Simulation summary

Within PBE+D3(BJ), an atomically thin sheet of trigonal HfSSe (space group P3m1) (1L) is found to have a cleaving energy of 0.41 J m-2.